CeGa₂(112̄0) (P6/mmm), 6.3 Å film by HSE (remark: doubtful: it includes the strain energy of another functional's geometry) → specific surface energy 1.16 J/m²
AuSn(110) (P4/mmm), 9.7 Å film by WC (remark: doubtful: it includes the strain energy of another functional's geometry) → specific surface energy 0.49 J/m²
La2GaAl2Ge (P-6m2), (11-20) surface, 4.3 Å film by HSE (remark: doubtful: it includes the strain energy of another functional's geometry) → specific surface energy 1.23 J/m²
ordered Ta₀.₈₇₅Nb₀.₁₂₅(100) (I4/mmm), 4.6 Å film by r²SCAN → specific surface energy 2.55 J/m²
BeZnTe₂(010) (Pmc2₁), 7.1 Å film by r²SCAN → specific surface energy 0.34 J/m²
chalcopyrite AgGaS₂(110), 12.0 Å film by PET-OMAD-S (machine-learned potential) → specific surface energy 0.40 J/m²
ZnBi₂F₈(010) (C2/m), 11.0 Å film by HISS (remark: doubtful: it includes the strain energy of another functional's geometry) → specific surface energy 0.43 J/m²
CaLaAgSe₃(001) (P2₁/m), 17.9 Å film by GGA-PBEsol → specific surface energy 0.37 J/m²
ScAlGe(100) (P4/nmm), 3.9 Å film by HSE (remark: doubtful: it includes the strain energy of another functional's geometry) → specific surface energy 1.27 J/m²
V₂Pt₃(110) (I4/mmm), 3.8 Å film by HSEsol (remark: doubtful: it includes the strain energy of another functional's geometry) → specific surface energy 2.87 J/m²
PtNi₂Si₃(112̄0) (R3m), 3.7 Å film by r2SCAN+rVV10 (remark: doubtful: it includes the strain energy of another functional's geometry) → specific surface energy 1.68 J/m²
AgCu₉(010) (C2/m), 7.2 Å film by r²SCAN → specific surface energy 1.61 J/m²
Ir₃Zn₂(101̄1) (R3̄m), 9.4 Å film by SOGGA (remark: doubtful: it includes the strain energy of another functional's geometry) → specific surface energy 2.69 J/m²
SrAg₂Zn(112̄0) (R3m), 4.5 Å film by SevenNet-l3i5 (machine-learned potential) → specific surface energy 0.52 J/m²
Ta₂Ru(110) (P4/mmm), 9.0 Å film by AM05 (remark: doubtful: it includes the strain energy of another functional's geometry) → specific surface energy 2.85 J/m²
LaCo2P2 (P4/nmm), (100) surface, 8.0 Å film by r2SCAN+rVV10 (remark: doubtful: it includes the strain energy of another functional's geometry) → specific surface energy 1.57 J/m²
Hf₄C₃N(110) (P4/mmm), 9.2 Å film by HSE (remark: doubtful: it includes the strain energy of another functional's geometry) → specific surface energy 1.75 J/m²
LuCuO3 (Pnma), (100) surface, 9.1 Å film by GGA-PBEsol → specific surface energy 1.12 J/m²
Ag₆Al(112̄0) (R3̄), 7.6 Å film by MACE-MPA-0 (machine-learned potential) → specific surface energy 0.87 J/m²
MgTe₂(010) (Pnnm), 10.6 Å film by LDA (remark: doubtful: it includes the strain energy of another functional's geometry) → specific surface energy 0.43 J/m²
AgCuIn₂Se₄(100) (I4̄2m), 11.8 Å film by HSEsol (remark: doubtful: it includes the strain energy of another functional's geometry) → specific surface energy 0.85 J/m²
Pd₂Au₂Al(110) (I4/mmm), 8.2 Å film by HISS (remark: doubtful: it includes the strain energy of another functional's geometry) → specific surface energy 1.23 J/m²
CaLa₂ThN₄(100) (I4/mmm), 7.7 Å film by r²SCAN → specific surface energy 0.78 J/m²
TiTaNbMo₆(100) (Fmm2), 9.1 Å film by r²SCAN → specific surface energy 2.72 J/m²
Pd3AuSb8 (R-3), (0001) surface, 3.8 Å film by r2SCAN+SOC (remark: doubtful: it includes the strain energy of another functional's geometry) → specific surface energy 0.47 J/m²
NbSi₂C₃(010) (Imm2), 9.7 Å film by vdW-DF-cx (remark: doubtful: it includes the strain energy of another functional's geometry) → specific surface energy 2.15 J/m²
Cr₂Co(110) (I4/mmm), 8.5 Å film by MEAM (force field) → specific surface energy 2.00 J/m²
ScZrRuAg(110) (P4mm), 6.7 Å film by r²SCAN → specific surface energy 1.49 J/m²
YCoSn(100) (Pnma), 14.4 Å film by GGA-PBEsol → specific surface energy 1.53 J/m²
PdNiSb(110) (F4̄3m), 6.2 Å film by TM (remark: doubtful: it includes the strain energy of another functional's geometry) → specific surface energy 1.41 J/m²
KLiS (P4/nmm), (100) surface, 17.1 Å film by r²SCAN → specific surface energy 0.48 J/m²
Pd2Ga2Al (P-3m1), (11-20) surface, 8.4 Å film by optPBE-vdW (remark: doubtful: it includes the strain energy of another functional's geometry) → specific surface energy 1.11 J/m²